| formula | system | method | remark | Δlog₁₀(uptake rate) at 400 °C (bare Si minus SiOCH) | Δlog₁₀(uptake rate) at 500 °C (bare Si minus SiOCH) |
|---|---|---|---|---|---|
| bare Si(100), with buckled dimers (p(2×2)) versus methylated amorphous SiO2 (a model of SiOCH), with 2.8 Si-CH3 and 1.4 OH per nm² | initial uptake of methylsilane with no inhibitor, p_precursor = 10 Pa | transition-state theory on HSE06-D3(BJ)//r2SCAN+rVV10 (no better than guessing on published processes) | r2SCAN+rVV10 missed its lab check on sticking probabilities; first steps on ideal surfaces, not a film's selectivity; one patch of a glass that a learned potential made; the slab may have a lower form; this approach missed its lab check on selectivity; uptake on bare Si may be too low | 11.5 | 9.9 |